First-principles data

At the SevenNet-0 (machine-learned potential) level, Cd substituting for In in InF3 (R-3c) (1 in 8) shows a substitution energy of 3.50 eV.